DFT results

* GaIn3P4 (space group P-43m), lead-for-gallium substitution, site fraction 1/4: GGA-PBEsol substitution energy E_sub 1.72 eV
* In2SeS (space group P-6m2), Bi substituting for Se, 1 in 8: PBE+D3(BJ) substitution energy E_sub 2.04 eV